Calculations on ScCo2Ag (space group P4/mmm, #123) with WC (remark: doubtful: it includes the strain energy of another functional's geometry) yield a formation energy of 0.01 eV/atom.